{"formula": "the reaction Ta(N(CH3)2)2* → Ta(CH3NCH2)(N(CH3)2)* + H* on Al-terminated Al3Ta(110)", "xc": "rev-vdW-DF2", "remark": "the barrier may be too low, as DFT didn't follow the whole path", "d(C–H) at the transition state for the bond being cleaved [Å]": 1.49, "transition-state imaginary-mode wavenumber with immobile slab atoms, sign dropped [cm^-1]": 944, "Bader charge on the adsorbate in the transition state (net) [e]": -1.15, "ZPE correction to E_a,fwd [eV]": -0.13}
{"formula": "coincidence interface of Cu(111) with Al-terminated α-Al2O3(0001)", "case": "matched at 13:4 surface cells, rotated by 13.9°, Al2O3 strained by -4.2% and -4.2%", "xc": "r²SCAN+rVV10", "remark": "the same calculation in r2SCAN missed its lab check; an idealized interface; the partner is strained, as a thick film wouldn't be", "work of adhesion, W_ad [J/m²]": 1.50, "interfacial work of separation, each face keeping its own interfacial atoms [J/m²]": 2.16}
{"formula": "SiH2(NMe2)2 adsorbed on α-cristobalite SiO2(101) with 2.4 OSiMe3 and 2.4 OH per nm²", "case": "coverage 0.61 per nm², intact", "xc": "r²SCAN+rVV10", "remark": "distant slab atoms move, so it may depend on the cell's size; one of several forms of this termination", "energy cost of deforming the surface to its adsorbed geometry [eV]": 0.48, "adsorbate strain energy (distortion/interaction analysis) [eV]": 0.10, "ΔE_int of the deformed adsorbate and slab [eV]": -1.28, "E_ads,nl (nonlocal dispersion part of the adsorption energy) [eV]": -0.69}
{"formula": "gaseous RhF3", "case": "name: rhodium trifluoride", "xc": "CCSD(T)//ωB97X-D3(BJ)", "remark": "not checked against measurements", "ionization energy without geometry relaxation [eV]": 11.64, "vertical electron affinity (VEA) [eV]": 3.09}